DFT results

Compound & Symmetry & Case & Method & Remark & Result \\
\hline
CF4 adsorbed on θ-TaN(0001), with a full layer of NH in the places of the next N & - & coverage 1.12 per nm², intact & r2SCAN+rVV10 & an idealized termination & shortest nonbonded F···H distance between adsorbate F and surface H 2.57 angstrom; largest-magnitude change in C-F bond length on adsorption (signed) 0.000 angstrom \\
amorphous In-Ga-Zn oxide (In:Ga:Zn = 2:3:1) & - & Zn atom (neighbours O at 2.01, 2.03, 2.06 and 2.07 Å; H at 1.92 Å; nearest metal In at 3.19 Å; 1.92 Å from the defect) at an O vacancy holding one H (charge 0; as H on metal; the missing O was bonded to 1 In, 1 Ga and 1 Zn; nearest metals In at 1.9 Å, Zn at 2.1 Å, Ga at 2.3 Å, In at 3.3 Å and In at 3.4 Å) & DFT-r2SCAN & not checked against measurements; a learned potential made the glass; it may ionize in a larger cell; the isotropic part lacks core polarization; this form is never the stable one in HSE06 & a$_{iso}$(⁶⁷Zn) 22.9 MHz; smallest-magnitude ⁶⁷Zn A-tensor principal component 20.0 MHz; intermediate-magnitude ⁶⁷Zn A-tensor principal component 21.6 MHz; largest-magnitude principal value of the ⁶⁷Zn hyperfine tensor 27.2 MHz \\
cubic RuAl & Pm-3m & random distribution of F on the Ru sublattice, concentration 6% on the ruthenium sublattice, 2.8 per 100 sites overall, frozen ions, orientationally averaged & LDA + Kubo-Greenwood on PBEsol geometries & not checked against measurements; many defects may have changed form on relaxing & ρ$_{0}$ 30.8 μΩ cm; residual resistivity per unit defect concentration 11 μΩ cm per % of sites \\
the reaction Ti(CH3CH(CH2)CH3)(CH3)Cl2* → Ti(CH3C(CH2)CH3)(CH3)Cl2* + H* on Al-terminated γ-TiAl(110) & - & - & r2SCAN+rVV10//rev-vdW-DF2 & this method puts whole depositions too far uphill; the slab's lower magnetic state isn't used & ΔE of reaction with adsorbates at infinite separation 0.18 eV \\
H at the coincidence interface of Rh(111) with Ti(0001) & - & one solute atom per 1.00 nm², matched at 16:13 surface cells, rotated by 13.9°, Ti strained by 1.6% and 1.6% & DFT-PBEsol & the same calculation in r2SCAN missed its lab check; an idealized interface, with no sites tried inside the Ti; the conductor would break within itself first & effect of solute on work of separation, per solute atom, Rice-Wang (positive = cohesion-enhancing, negative = embrittling), Ti-side fracture surface carrying the solute -0.38 eV \\
C$_{2}$H$_{6}$ adsorbed on single-layer MoS$_{2}$ without a substrate & - & undissociated, 0.72 molecules/nm² & r2SCAN+rVV10 & - & net Bader charge of the adsorbate -0.01 e; vacuum-level change caused by the adsorbate -0.04 eV \\
amorphous InGaZnO4 (cooled at 3 K/ps) & - & O atom (bonded to 1 In, 2 Ga and 1 Zn at 1.91 to 2.13 Å), defect-free, quenched sample 1 & r2SCAN with semicore states & such values missed their lab check; a learned potential made the glass; the sign means little, as η is near 1 & ¹⁷O quadrupole coupling constant (C_Q) 3.26 MHz \\
[CeF5]²⁻ in aqueous solution & - & trigonal bipyramidal, doublet & B3LYP-D4/C-PCM with no outer waters & - & E$_{ZPE}$ 12.8 kJ mol⁻¹; symmetric Ce–L stretch frequency (harmonic) 382 cm⁻¹; coordination number of the Ce center 5 \\
L12 Al3Zr(111) with 7.8 O atoms per nm², deposited at random and annealed & - & average of 2 samples, 116 Å² surface supercell & DFT-r2SCAN & not checked against measurements; a wider cell would probably scatter more & fraction of reflected electrons with conserved in-plane wavevector 0.54; interband reflection probability of electrons 0.23 \\
O vacancy in W(110)/a-HfO$_{2}$/W(110) with Δn_O = +6.2 nm⁻² & - & at interface 1, 1.5 Å away from the last atomic plane of the electrode, bonded to 1×Hf and 2×W, 8.8×10¹³ cm⁻² & DFT-HSE06 & one site in one model & electrons donated by the defect to the electrode (Bader) 0.98 \\
aqueous cleavage of the Si-O bond of Si(OSi(OH)3)2(OH)-OSi(OH)3 (a cluster model of SiO2) by acid hydrolysis with H3O⁺ & - & plus 3 explicit H2O, etchant conc. 1 M, proceeding associatively & r2SCAN-D4/SMD//B3LYP-D4 & this method missed its lab check; the change with temperature is unreliable; probably too high, as the hydronium must stay beside the bond & log10 of the Eyring rate constant per bond (s⁻¹) at 80 °C and 1 M etchant -2.6; log10 of the Eyring rate constant per bond (s⁻¹) at 160 °C and 1 M etchant -2.0 \\
pristine Ru(0001) & - & MoO2Cl2 adsorbed on a full inhibitor layer of ethanol (bound by EtOH → C2H5O* + ½ H2; 5.7 per nm²), less one molecule per cell,, 1.57 nm² surface unit cell & optB88-vdW//r2SCAN+rVV10 & not checked against measurements; it binds more strongly between the inhibitors; the adsorbed precursor is ionized, so this holds only at about one per cell & molecular adsorption energy (negative if bound) -0.76 eV \\